Computed values

| compound | symmetry | system | functional | remark | result |
|---|---|---|---|---|---|
| Ca2Rh3NiGa4 | P-4m2 | neutral Rh-on-Ga antisite (site 3 of 3), 30-atom cell | r2SCAN meta-GGA | - | average DOS within approximately ±0.4 eV of the Fermi level 0.468 states/eV per atom |
| Ga3Al2N4P | Cm | Mg substituting for Al (site 1 of 2), 1 in 6 | r2SCAN meta-GGA | doubtful | total spin magnetic moment of the cell 0.333 μ_B; highest spin magnetic moment among all atomic sites 0.067 μ_B |